Calculated properties

According to TM, MgPd2Ta (Cmmm) (cell parameters taken from MgZrPd2) has a computed band gap E_g of 0.0 eV.